Simulation summary

Crystal & Space group & System & Theory & Volume [Å³ per atom] \\
\hline
NiAs-type ScTe & P63/mmc & +2% uniaxial strain along [1-100] & PET-MAD-S 1.6 (machine-learned potential) & 26.0 \\
double perovskite Ba$_2$MgMoO$_6$ & - & - & WC & 13.1 \\